- Ti at the Cu(111)/W(110) coincidence interface, solute on the most open Cu site, 1.11 nm² per solute atom, 10:8 surface-cell match, 5.3° rotation, W strain -0.3% and -2.3%: r2SCAN (remark: not checked against measurements; an idealized interface, with no sites tried inside the W) ΔE_seg (bulk Cu substitutional reference, negative = exothermic segregation) -0.55 eV
- Sc at the Σ17(410)[001] STGB in fcc Cu, solute concentration at the boundary of 1 atom/0.79 nm²: r2SCAN (remark: this method missed its lab check) E_seg at the most favorable segregation site, relative to a substitutional site in bulk Cu (negative if bound) -1.51 eV
- Rh at the Cu(111)/β-Si3N4(0001) coincidence interface, substituting on the most compressed Cu site, one solute atom per 0.50 nm², matched at 9:1 surface cells, rotated by 0°, Si3N4 strained by -0.3% and -0.3%: r2SCAN (remark: not checked against measurements; an idealized interface, with no sites tried inside the Si3N4) ΔE_seg (bulk Cu substitutional reference, negative = exothermic segregation) -0.04 eV
- F at the Cu(111)/TiN(111) coincidence interface with Ti-terminated TiN, 0.66 nm² of interface per solute atom, surface cell ratio 4:3, relative rotation 30°, residual TiN strain -2.4% / -2.4%: r2SCAN (remark: not checked against measurements; an idealized interface, with no sites tried inside the TiN) E_seg at the most favorable segregation site, relative to a substitutional site in bulk Cu (negative if bound) -1.63 eV